According to r2SCAN, the (100) surface of CaBaSi [Pnma, No. 62] (8.4 Å thick layer) has an E_surf of 0.9 J/m2.
At the PBEsol level, the (110) surface of Au3V2 [P4/nmm, No. 129] (9.3 Å thick layer) (remark: not the ground state) shows an E_surf of 1.5 J/m2.
According to AM05, the (11-20) surface of ordered Cd0.75Hg0.25S0.5Te0.5 [P3m1, No. 156] (4.4 Å thick layer) (remark: doubtful: it includes the strain energy of another functional's geometry) has an E_surf of 0.2 J/m2.
According to r2SCAN, the (11-20) surface of NbTa2HfN4 [P3m1, No. 156] (7.5 Å thick layer) has an E_surf of 2.7 J/m2.
At the PBEsol level, the (111) surface of Ni6BSn2 [Fm-3m, No. 225] (13.0 Å thick layer) shows an E_surf of 1.4 J/m2.
At the r2SCAN+SOC level, the (100) surface of GaPt2Zr2 [C2/c, No. 15] (8.8 Å thick layer) (remark: doubtful: it includes the strain energy of another functional's geometry) shows an E_surf of 1.9 J/m2.
According to SevenNet-0 (machine-learned potential), the (100) surface of SnLa2O [P4/nmm, No. 129] (9.4 Å thick layer) has an E_surf of 0.8 J/m2.
According to HSE06, the (100) surface of NiVGe [P2_1/m, No. 11] (10.9 Å thick layer) (remark: doubtful: it includes the strain energy of another functional's geometry) has an E_surf of 1.8 J/m2.
According to WC, the (11-20) surface of Pt2YBaP2 [P-3m1, No. 164] (4.1 Å thick layer) (remark: doubtful: it includes the strain energy of another functional's geometry) has an E_surf of 1.2 J/m2.
At the GAM level, the (001) surface of CuAg [P2_1/m, No. 11] (17.9 Å thick layer) (remark: doubtful: it includes the strain energy of another functional's geometry) shows an E_surf of 1.0 J/m2.
According to HISS+SOC, the (100) surface of IrIn2O6 [Pnnm] (10.0 Å film) (remark: doubtful: it includes the strain energy of another functional's geometry) has an E_surf of 0.8 J/m2.
At the r2SCAN+rVV10 level, the (10-10) surface of scandium(III) sulfide (Sc2S3) [R-3c, No. 167] (3.7 Å thick layer) shows an E_surf of 0.6 J/m2.